Crystal & Symmetry & Case & Theory & Lowest optical phonon frequency at Γ (imaginary shown as negative) [cm-1] \\
\hline
trigonal HgZn$_{5}$STe$_{5}$ & P3m1 & - & Stillinger-Weber (force field) & 26.44 \\
rhombohedral graphite (C) & R-3m & -1% biaxial strain in the (0001) plane & r2SCAN+rVV10 & 876.0 \\